DFT results

* α-cristobalite SiO2(101) with 4.9 single silanols per nm², band of the rock of CH2 bonded to C and N (mixed with the rock of CH2 bonded to two C; the highest in wavenumber of 4 such; one mode per cell) at the reacting site after the step O-H* + SiMe3(NC4H8) → O-SiMe2(NC4H8)* + CH4, 1.6 nm² cell: r2SCAN+rVV10 (remark: the product may have lower forms) participation of the named motion in the band 45 %